Compound & Symmetry & System & Theory & Arsenic-75 quadrupolar coupling constant C$_Q$ [MHz] & Local spin population from Voronoi analysis [electrons] \\
\hline
zinc-blende GaAs & F-43m & As on Ga's site next to Sn on Ga's site, charge 0, spin 1/2, about Cs symmetry, nucleus: As with 3 As at 2.51 Å, part of the defect and with the most spin & DD-PBE0 on HSE06 geometries & -186 & 0.334 \\